DFT results

1. CaV2O6 in C2/m, uniaxial [001] strain of +1%, laterally clamped: DFT (PBEsol) long-wavelength refractive index (mean over directions) 1.962
2. TaSi7C2Ge6 in Imm2: GFN1-xTB (tight binding) volume 19.5 Å³ per atom